DFT results

Crystal & Case & Method & Remark & Quadrupole coupling C_Q of ¹⁷O [MHz] \\
\hline
low-density non-crystalline InGaZnO$_4$ (mass density 5.24 g/cm³) & O atom (bonded to 2 In and 1 Zn; 2.42 Å from the defect) at an O vacancy (charge +2; the missing O was bonded to 1 In, 1 Ga and 1 Zn; nearest metals In at 2.2 Å, Zn at 2.2 Å, Ga at 2.8 Å, Zn at 3.1 Å and In at 3.5 Å) & HSE06 on r2SCAN geometries & such values missed their lab check; a learned potential made the glass; includes a lasting rearrangement of the glass & -5.55 \\